First-principles data

2H-AlN, (S(N)–Si(Al)) defect complex, charge +1, spin 1/2, about Cs symmetry, nucleus: N with 1 Si at 1.78 Å and 3 Al at 1.93 Å, 1.78 Å from the atom with the most spin | r2SCAN on HSE06 geometries | ¹⁴N quadrupole coupling constant e²qQ/h 1.02 MHz | N↑ − N↓ in the atom's Voronoi cell 0.050 electrons
a regular Si-O bond near the interface of SiO2 on Si(001), 0.7 Å into the amorphous SiO2 from interface 1, total charge 0, reaction: among the atoms of Si-O + HCl, a step that breaks Cl-H and forms Si-Cl and O-H | HISS + transition-state theory with a kT/h prefactor (remark: one path at one site in one model; a more direct path may be much lower; not checked against measurements) | log10 kf (kf in s⁻¹, ZPE-corrected) at 125 °C -10.0 | log10 kf (kf in s⁻¹, ZPE-corrected) at 400 °C -0.4 | log10 kr (s⁻¹, ZPE-corrected, T = 125 °C) 10.8 | log10 kr (s⁻¹, ZPE-corrected, T = 400 °C) 11.9